DFT results

formula	system	theory	remark	Ru-O distance in the transition state (breaking bond) [Å]	C-O distance in the transition state (forming bond) [Å]	magnitude of the transition state's imaginary frequency (rigid slab) [cm-1]	net Bader charge on the adsorbate in the transition state [e]	zero-point correction to the forward barrier [eV]
the reaction Ru(acac)2(CO)2* + O* → Ru(acac)(CO)2* + CH3C(O)2CHC(CH3)O* on Ru(10-15)	acac: acetylacetonate	rev-vdW-DF2	a much lower path may exist; DFT didn't follow the whole path	2.38	2.94	119	-2.35	-0.06